Computed values

Task: estimate the r2SCAN+rVV10 result for the NiAl(110)/anatase-structured TiO₂(101) interface (remark: this method failed its lab check).
Answer: W_sep 0.83 J/m2, min(W_sep, 2γ_metal) 0.83 J/m2 and Young's contact angle 126 °